Simulation summary

formula & symmetry & system & method & remark & smallest-magnitude principal value of the ¹⁷⁷Hf hyperfine tensor [MHz] & hafnium-177 hyperfine interaction tensor eigenvalue with the middle absolute value [MHz] & ¹⁷⁷Hf A-tensor eigenvalue of largest magnitude [MHz] \\
\hline
o-hafnium(IV) oxide & Pca2_1 & aluminum-on-hafnium substitution (Al_Hf), charge 0, spin 1/2, about C1 symmetry, nucleus: Hf with 7 O at 2.01 to 2.44 Å, 2.44 Å from the atom with the most spin & HSE & a lower, rearranged state exists; the electron may be partly the host's own; the isotropic part lacks core polarization & -9.56 & -10.1 & -10.7 \\